Computed values

hexagonal Co [P63/mmc, #194], under a constant hydrostatic pressure of 4 GPa, in shear on (0001) along [1-100], other stresses relaxed, stress and strain counted from the hydrostatic state; RPBE (remark: not checked against measurements); τ_ideal (true shear stress, first peak) 6.01 GPa; engineering shear strain γ_m corresponding to the stress maximum 8.8 %
a-In–Ga–Zn–O with cation ratio In:Ga:Zn = 2:1:1, O atom (bonded to 2 In, 1 Ga and 1 Zn; 3.48 Å from the defect) at an O vacancy with one H 2.6 Å away (charge -1; as H on metal; the missing O was bonded to 3 In; the metals nearest to the vacant site are In at 1.7 Å, In at 1.8 Å, In at 2.3 Å, In at 3.1 Å and Ga at 3.4 Å); HSE06 on r²SCAN geometries (remark: such values missed their lab check; a learned potential made the glass; it may ionize in a larger cell; metals trap two of the electrons, and in HSE06 such forms are almost never as stable as charge +1); ¹⁷O C_Q -2.62 MHz
amorphous Al2O3 with 7.2 OH per nm², band of the O-H stretch of OH bonded to two Al (the lower in wavenumber of 2 such; one mode per cell), 1.1 nm² cell; r²SCAN+rVV10 (remark: such values missed their lab check in r2SCAN+rVV10; one small patch, and a learned potential made the glass); wave number (harmonic) 3735 cm-1; anharmonic vibrational frequency in the Morse approximation 3547 cm-1; ν̃_harm with H replaced by ²H 2717 cm-1
La interstitial in a-GeO2, Fermi level at mid-gap; r²SCAN+rVV10 on r²SCAN geometries (remark: not checked against measurements; a learned potential made the glass); ground-state charge state 1 e
In(CH3)3 + CH3SH → In(CH3S)(CH3)2 + CH4 (gas-phase protonolysis); transition-state theory with Eckart tunneling on r²SCAN-D4//ωB97X-D3(BJ) (remark: the same calculation in ωB97M-V missed its lab check on rates); log10 k_HPL at 100 °C (k in cm³/molecule/s) -16.9; log10 k_HPL at 200 °C (k in cm³/molecule/s) -16.5; log10 k_HPL at 300 °C (k in cm³/molecule/s) -16.1; log10 k_HPL at 400 °C (k in cm³/molecule/s) -15.9
bare Cu(100), ordered monolayer of the sulfonic acid C6H6O3S (R-SO3H → RSO3* + ½ H2, R = phenyl), 3.94 molecules per nm², 2 per cell; rev-vdW-DF2; average number of bonds to the surface 4 per molecule; mean bonding distance between oxygen in the molecule and copper in the surface 2.20 Å
zinc-blende InP, Hf diffusing interstitially, path: the lowest for long-range travel, charge +2; PBEsol; E_m 1.20 eV
a 6-atom Au cluster on β-Si3N4(10-10) with 4.5 NH2 and 4.5 NH per nm², lowest form found, unreacted with the surface; rev-vdW-DF2 (remark: the same calculation in r2SCAN+rVV10 missed its lab check); excess energy per atom relative to the bulk metal 0.86 eV; binding energy per atom relative to free atoms (positive = bound) 2.51 eV; binding energy relative to separate adsorbed clusters of 4 and 2 atoms (positive if bound) 0.20 eV; binding energy relative to separate adsorbed clusters of 3 and 3 atoms (positive if bound) 1.51 eV
HfSiO4 [I41/amd], B on Si's site next to interstitial H, charge -1, spin 1/2, about C1 symmetry, nucleus: O with 1 B at 1.44 Å and 2 Hf at 2.12 to 2.26 Å, 1.44 Å from the atom with the most spin; PBEsol on HSE06 geometries (remark: this charge is never the stable one); isotropic part of the ¹⁷O hyperfine tensor -35.9 MHz; uniaxial hyperfine constant b of the oxygen-17 nucleus (A∥ = a + 2b) -5.83 MHz; ¹⁷O quadrupolar coupling constant C_Q -3.96 MHz; integrated spin magnetization in the atom's Voronoi volume 0.043 electrons
amorphous InGaZnO4, O atom (bonded to 1 In, 1 Ga and 1 Zn; 3.04 Å from the defect) at an O vacancy with one H 4.2 Å away (charge -1; as H on metal; the missing O was bonded to 2 In, 1 Ga and 1 Zn; the metals nearest to the vacant site are In at 1.6 Å, In at 2.0 Å, Zn at 2.2 Å, Ga at 3.3 Å and Ga at 3.4 Å); r2SCAN (remark: such values missed their lab check; a learned potential made the glass; metals trap two of the electrons, and in HSE06 such forms are almost never as stable as charge +1); ¹⁷O C_Q 4.12 MHz; asymmetry η_Q of the quadrupole coupling tensor 0.79
amorphous InGaO_x (In/Ga = 3/1), O atom (bonded to 3 In; 3.92 Å from the defect) at interstitial H (charge -1; as H on metal; nearest metals In at 1.8 Å, In at 1.9 Å, Ga at 2.8 Å, In at 3.1 Å and In at 3.4 Å); HSE06 on r²SCAN geometries (remark: such values missed their lab check; a learned potential made the glass; usually not the lowest form at this charge); ¹⁷O C_Q 5.45 MHz
4H-SiC, Sc-As pair (Sc_Si–As_Si), 4H polytype, charge +1, spin 1/2, on the hexagonal site of Si and the quasi-cubic site of Si, about Cs symmetry, nucleus: C with 3 Si at 1.86 to 1.88 Å and 1 Sc at 2.16 Å, with the most spin; PBEsol on HSE06 geometries; A_iso(¹³C) 35.2 MHz; b(¹³C) (where A∥ = a + 2b) 32.8 MHz; integrated spin magnetization in the atom's Voronoi volume 0.350 electrons
amorphous InZnO_x (In/Zn = 1/3), O atom (bonded to 1 In and 3 Zn; 3.38 Å from the defect) at an O vacancy holding one H (charge -1; as H on metal; the missing O was bonded to 1 In and 3 Zn; nearest metals In at 1.5 Å, Zn at 1.8 Å, Zn at 1.9 Å, Zn at 2.2 Å and In at 3.3 Å); HSE06 on r²SCAN geometries (remark: such values missed their lab check; a learned potential made the glass; it may ionize in a larger cell; metals trap two of the electrons, and in HSE06 such forms are almost never as stable as charge +1; the sign means little, as η is near 1); ¹⁷O C_Q 2.86 MHz
V at the bcc Mo Σ19 (116)[1-10] symmetric tilt boundary, one solute atom per 0.61 nm²; RPBE (remark: only its sign in r2SCAN was checked against measurements); Rice-Wang ΔW_sep per solute, most favorable free-surface site on either side of the fracture (< 0 embrittling) 0.38 eV
(001)-oriented anatase TiO2 after surface hydroxylation (4.7 × 10¹⁴ terminal OH groups/cm²), Ti atom (in C3H9O3Ti; bonded to 3 O, and to 2 O of the surface) of the adsorbed product of the step O-H* + Ti(OMe)4 → O-Ti(OMe)3* + MeOH, coverage 0.78 per nm²; PBEsol ΔSCF on r²SCAN+rVV10 geometries (remark: its lab check passed, but had no case like this; the real surface's full reconstruction is left out; its calibration, in a metal, may not carry over; the product may have lower forms; less sure for a transition metal in a compound); Ti 2p3/2 BE (vs. E_vac of the adsorbate-free surface, one-point calibration to experiment) 462.66 eV
GaAl7N8 [Cm], interstitial Mn, an ordered alloy; r²SCAN with HSE06 band edges (remark: a lower state may be missing; less sure for a partly filled d or f shell; a charge may not be stable; the host's gap may be too narrow); acceptor ionization energy (0/-) 4.96 eV; transition level ε(0/-) measured down from the CBM 0.27 eV; transition level ε(-/2-) measured from the VBM 5.13 eV; transition level ε(-/2-) measured down from the CBM 0.10 eV
bare AlN(10-10), C atom (bonded to 2 H, N and C; C-N 1.45 Å, C-C 1.53 Å; one of 3 alike) of intact adsorbed Hf(NEtMe)4, coverage 0.59 per nm²; r²SCAN+rVV10 (remark: partly dissociated, with a bond stretched by over 18%; at best metastable, as a reacted form is lower); smallest bonded C–H distance 1.09 Å; longest C–H bond length 1.10 Å; vertical offset Δz from the highest non-H atom of the pre-adsorption surface 5.1 Å
rhombohedral perovskite AlLaO3, Zn interstitial; r2SCAN (remark: this charge state isn't settled); Bader charge on Zn for defect charge state q = 0 0.89 e
BaSnO3 [Pm-3m], cubic perovskite structure, in tension along [111], other stresses relaxed; r2SCAN (remark: not checked against measurements; in r2SCAN an instability sets in before the peak); critical engineering strain ε_c at peak tensile stress 35 %
α-quartz SiO2 [P3221], B on Si's site next to Mg on Si's site, in its lowest form at each charge; DD-r²SCAN (remark: not checked against measurements); acceptor ionization energy (0/-) 5.00 eV; rate of change with pressure of E_T − E_V for the (0/-1) level 115 meV/GPa; pressure coefficient of E_C − ε(0/-1) 14 meV/GPa
uncovered (110) surface of GeO2 in the rutile structure, top Ge atom (originally bonded to 5 O) carrying 1 hfac (the surface has 1 H on its O atoms), 1.43 nm² cell; r²SCAN+rVV10 (remark: sensitive to the slab's thickness); QTAIM charge of the Ge atom 2.61 e; total Bader charge on the ligands -0.71 e; outward displacement of the Ge atom 0.17 Å; bond length from the Ge atom to its nearest bonded surface atom 1.87 Å; no. of Ge-surface bonds left 5
Ti interstitial in a-HfSiO4, charge 0, mean over cells; r2SCAN (remark: a learned potential made the glass); Bader charge of Ti at the start of migration 1.43 e; total spin moment at the initial state (IS) of the hop 2 μB; minimum Ti–neighbour separation at the beginning of the migration path 2.16 Å; deformation energy of the glass, initial site of the hop 4.91 eV
Cl on O's site in amorphous In-Ga oxide (In:Ga = 2:1), at an O site originally bonded to Ga at 1.85 Å, In at 2.17 Å, In at 2.18 Å, Ga at 2.23 Å; DD-PBE0 (remark: a learned potential made the glass; not checked against measurements; one site in one model); Fermi level, counted upwards from the conduction band minimum, at which the ion takes two electrons and parts into a neutral O vacancy and a distant ion (charge +1) 0.18 eV
dissociation of adsorbed Al(N(CH3)2)(ethylcyclopentadienyl) into adsorbed Al(N(CH3)2) and adsorbed ethylcyclopentadienyl on the Al/Ru-terminated (110) surface of RuAl; rev-vdW-DF2 (remark: this method missed its lab check; an adsorbate's ring lies on the surface, and has nearly left its metal; the barrier may be far too high, as the top wasn't joined to the reactant; no saddle, as the path falls straight to the products); E_max(proposed path) − E(adsorbed reactant) 0.29 eV